* anti-CdI2-type silver subfluoride: DFT (LDA) density of states within about 0.2 eV of the Fermi level 0.132 states/eV per atom
* ordered Hf$_{0.8}$Ti$_{0.2}$N (space group I4/mmm, No. 139): DFT (LDA) density of states within about 0.2 eV of the Fermi level 0.334 states/eV per atom
* ordered Ba$_{0.5}$Sr$_{0.5}$ZrO$_{3}$ (space group Amm2, No. 38), +1.5% biaxial strain parallel to (100): optB88-vdW theoretical smallest direct gap 3.630 eV
* Al1 Br2 N2 Nb1 (space group Pm, No. 6), +1% biaxial strain parallel to (100): PBE+D3(BJ) energy relative to the unstrained cell 3.194 meV/atom, mean in-plane stress, positive in tension 3.012 GPa